First-principles data

1. C6H6N2OS2 (P21, No. 4), P = 2 GPa: rVV10 (remark: without LO-TO splitting) highest-frequency Γ mode without LO–TO splitting 3392 cm^-1
2. hcp Ru (P63/mmc, No. 194): BLYP (remark: without LO-TO splitting) highest-frequency Γ mode without LO–TO splitting 232 cm^-1
3. barium scandium ruthenium oxide Ba3ScRu2O9 (P-3m1, No. 164): MACE-MPA-0 (machine-learned potential) (remark: without LO-TO splitting) highest-frequency Γ mode without LO–TO splitting 702 cm^-1
4. intermetallic Fe3Sn (Pm-3n, No. 223): PET-OMat-S (machine-learned potential) (remark: without LO-TO splitting) highest-frequency Γ mode without LO–TO splitting 266 cm^-1
5. magnesium lead zinc telluride MgPb2ZnTe4 (P3m1, No. 156): PET-OMAD-S (machine-learned potential) (remark: without LO-TO splitting) highest-frequency Γ mode without LO–TO splitting 253 cm^-1
6. HfMnAuRh (F-43m): PET-OMat-S (machine-learned potential) (remark: without LO-TO splitting) highest-frequency Γ mode without LO–TO splitting 166 cm^-1
7. F6 Mg3 S2 Si1 (P-3m1, No. 164): SevenNet-l3i5+D3(BJ) (machine-learned potential) (remark: without LO-TO splitting) highest-frequency Γ mode without LO–TO splitting 642 cm^-1
8. In1 O8 Sc1 Se2 (P-3m1, No. 164): PBEsol (remark: without LO-TO splitting) highest-frequency Γ mode without LO–TO splitting 952 cm^-1
9. YSc2Si4 (Immm): r2SCAN (remark: without LO-TO splitting) highest-frequency Γ mode without LO–TO splitting 459 cm^-1
10. MnPtAu2 (P4/mmm): LDA (remark: not the ground state; without LO-TO splitting) highest-frequency Γ mode without LO–TO splitting 194 cm^-1
11. V2Au3 (I4/mmm): PET-MAD-S 1.6 (machine-learned potential) (remark: without LO-TO splitting) highest-frequency Γ mode without LO–TO splitting 250 cm^-1
12. intermetallic Mo2CuAl2Ga (I4/mmm, No. 139): PET-OMat-S (machine-learned potential) (remark: without LO-TO splitting) highest-frequency Γ mode without LO–TO splitting 356 cm^-1